Computed values

P segregated at the Σ3 (112)[1-10] symmetric tilt grain boundary in fcc Ir, Γ = 1/0.72 atoms/nm²
functional: DFT (r2SCAN)
remark: not checked against measurements
E_seg^FS (substitutional site in bulk Ir → as-cleaved surface site, negative = bound): -3.95 eV

Al at the Ir(111)/3C-SiC(111) coincidence interface with Si-terminated SiC, area per solute 0.77 nm², supercell with 4:3 surface cells, rotation angle 30°, in-plane strains in SiC of 1.9% and 1.9%
functional: DFT (r2SCAN)
remark: not checked against measurements; an idealized interface, with no sites tried inside the SiC; the conductor would break within itself first
E_seg^FS, solute from a bulk substitutional site in Ir to the Ir fracture surface (negative = binding): -0.41 eV

Th at the Ir/SiO2 coincidence phase boundary, (111) plane of Ir against the O-terminated (0001) plane of α-quartz SiO2, area per solute 0.83 nm², supercell with 13:4 surface cells, rotation angle 13.9°, in-plane strains in SiO2 of -0.4% and -0.4%
functional: DFT (r2SCAN)
remark: not checked against measurements; an idealized interface, with no sites tried inside the SiO2; the partner has distorted; the fracture surfaces are metastable; the bare oxygen-rich face may have a lower form
E_seg^FS, solute from a bulk substitutional site in Ir to the Ir fracture surface (negative = binding): -4.58 eV

Si at the Ir(111)/TiN(111) coincidence interface with Ti-terminated TiN, area per solute 1.02 nm², supercell with 16:13 surface cells, rotation angle 13.9°, in-plane strains in TiN of 0.8% and 0.8%
functional: DFT (r2SCAN)
remark: not checked against measurements; an idealized interface, with no sites tried inside the TiN; the conductor would break within itself first
surface segregation energy, substitutional solute in bulk Ir to the TiN fracture surface, negative if bound: 0.06 eV